DFT results

According to PBEsol+DMFT, a La3 Mn2 N5(100) slab (space group Immm) (3.6 Å film) (remark: not the ground state) has a largest lasting moment of a d shell in the paramagnet of 3.788 μB and a largest instantaneous moment of a d shell of 3.921 μB.
According to PBEsol+DMFT, a Cr2 La1 P2(101) slab (space group I4/mmm) (10.7 Å film) has a largest lasting moment of a d shell in the paramagnet of 3.320 μB and a largest instantaneous moment of a d shell of 3.593 μB.
At the DFT (PBEsol) level, Ag2 B1 Ga1 O4 (space group I-4) shows an energy of formation of -1.4 eV per atom.
At the rMS-RPBEl level, an Al2 Ba1 Pt1(001) slab (space group Cmcm) (7.3 Å film) (remark: doubtful) shows a density of states within about 0.2 eV of the Fermi level of 0.682 states/eV per atom.
According to AM05, a Hf1 Si1 Ti1(001) slab (space group P4/nmm) (14.5 Å film) (remark: doubtful: it includes the strain energy of another functional's geometry) has a surface energy of 2.2 J/m².
According to PBEsol+SOC, Pd replacing Ca (PdCa) in cubic CaSiO3 perovskite (space group Pm-3m) (25% Pd) has a net spin moment of the cell of 1.973 μB, a largest spin moment on one atom of 1.201 μB and a largest orbital moment on one atom, in size of 0.286 μB.
At the HSE12s level, a freestanding sheet of Cr1 I1 Se1 (space group P2_1/m) (1 layer) shows a net moment of 1.0 μB per atom.
According to PET-OMAD-S (machine-learned potential), a Ca4 Cu1 Ir1(001) slab (space group C2/c) (10.6 Å film) has a surface energy of 0.7 J/m².
According to r2SCAN meta-GGA, As1 Bi2 P1 Sc4 (space group P2/m) has a lattice constant a of 6.882 Å, a lattice constant b of 3.978 Å and a lattice constant c of 7.127 Å.
At the BEEF-vdW level, a Hf1 Mg1 Sc1(100) slab (space group P4/nmm) (6.3 Å film) shows a work function of 3.6 eV.
At the AM05 level, As replacing Si (AsSi) (4-fold site) in Ru1 Si3 Sr1 (space group I4mm) (1 in 27) shows a density of states within about 0.4 eV of the Fermi level of 0.499 states/eV per atom.
At the r2SCAN meta-GGA level, Co replacing Pt (CoPt) (5-fold site) in Gd1 Pt2 Si2 (space group P4/nmm) (12.5% Co) shows a density of states within about 0.4 eV of the Fermi level of 0.457 states/eV per atom, a spin polarisation near the Fermi level of -2.12 %, a net spin moment of the cell of 28.75 μB and a largest spin moment on one atom of 7.118 μB.
According to r2SCAN meta-GGA, Al1 Hf6 In1 P2 (space group Amm2) has an energy of formation of -0.7 eV per atom.
At the HSE06 hybrid DFT level, an As1 P1 Sb2 Zr4(11-20) slab (space group P-3m1) (5.7 Å film) (remark: doubtful: it includes the strain energy of another functional's geometry) shows a surface energy of 1.5 J/m².
According to r2SCAN meta-GGA, Al2 Ru4 Ta1 Ti1 (space group P4/mmm) has a density of states within about 0.4 eV of the Fermi level of 0.602 states/eV per atom.
According to HSE06 hybrid DFT, O4 Sn1 Ti1 (space group I4_1md) has a hole mass (harmonic mean over directions) of 1.661 m_e and an energy of mixing from SnO2 and TiO2 in the P42/mnm structure of 42.40 meV/atom.
At the DFT-LDA level, melilite-type Sr2ZnGe2OS6 (remark: doubtful: it includes the strain energy of another functional's geometry) shows an energy of formation of -1.4 eV per atom.
At the DFT (PBEsol) level, Al replacing Zn (AlZn) (9-fold site) in Pt2 Sn2 Zn3 (space group P6_3/mmc) (1 in 18) shows a density of states within about 0.4 eV of the Fermi level of 0.260 states/eV per atom.
At the HSE06 hybrid DFT level, a (010) film of TlCdSb (about 10 Å thick, with Na for the outermost Tl) shows an electron affinity of 3.3 eV.
At the HSE06 hybrid DFT level, a B1 Ir1(100) slab (space group P4/nmm) (12.8 Å film) shows a work function of 5.0 eV.
According to DFT (PBEsol), Cl substituting for O (site 2 of 3) in Ba3Ru2O7 (space group I4/mmm) (3.57% Cl) has a density of states within about 0.4 eV of the Fermi level of 0.561 states/eV per atom, a spin polarisation near the Fermi level of -9.34 %, a net spin moment of the cell of 10.14 μB and a largest spin moment on one atom of 0.834 μB.
At the r2SCAN meta-GGA level, an Ag2 Ga1 Ge1 Sr1(100) slab (space group I4mm) (6.7 Å film) shows a work function of 3.8 eV.
At the PET-OMAD-S (machine-learned potential) level, Ir1 V3 Zr2 (space group P6_3/mmc) shows a volume of 16 Å³ per atom.
At the HSE06 hybrid DFT level, a P1 S4 Sc5(010) slab (space group Immm) (10.3 Å film) shows a calculated band gap of 0.0 eV.
According to DFT (PBEsol), Al replacing Co (AlCo) in Co2 Pd1 Sc3 (space group P4/mmm) (1 in 8) (remark: doubtful) has a net spin moment of the cell of 2.702 μB.
According to r2SCAN meta-GGA, Al1 Ga3 S1 Se4 Te1 (space group Pm) has an energy of formation of -0.7 eV per atom.
At the optPBE-vdW level, an Ag4 Au1 Pd1(010) slab (space group C2/m) (8.1 Å film) shows a work function of 4.7 eV.
According to DFT-LDA, the (100) surface of IrCo4Al5 (space group Cmmm) (8.1 Å film) has a work function of 5.0 eV.
At the SevenNet-0 (machine-learned potential) level, a neutral C vacancy (site 1 of 5) in Ti3VWC5 (space group R3m) (40-atom cell, from the pure elements) shows a defect formation energy of -0.1 eV.
According to r2SCAN+rVV10, Cr substituting for Mg in MgO (space group Fm-3m) (1 in 27) has a substitution energy of 3.1 eV.
According to r2SCAN+D3(BJ), a Cd3 Hg2 S4 Se1(100) slab (space group I-4m2) (4.2 Å film) has an ionization potential of 5.7 eV.
At the DFT-LDA level, Ga2 La1 Ni1 Rh1 (space group P4/nmm) (remark: doubtful: it includes the strain energy of another functional's geometry) shows an energy of formation of -0.7 eV per atom.